Simulation summary

We ran DFT (r2SCAN) on Ba$_{2}$AgSn$_{3}$ (space group Fmmm) and found that its electrons per atom (filled shells, Ba 5p) is 6.0, its band centre from the Fermi level (filled shells, Ba 5p) is -14.05 eV, its electrons per atom (filled shells, Ag 4d) is 9.8, its band centre from the Fermi level (filled shells, Ag 4d) is -5.08 eV, its electrons per atom (filled shells, Sn 5s) is 1.5 and its band centre from the Fermi level (filled shells, Sn 5s) is -7.48 eV. We ran DFT (r2SCAN) on PbScO(AsO$_{4}$) (space group C2/c) and found that its mean electron effective mass is 1.20 m_e.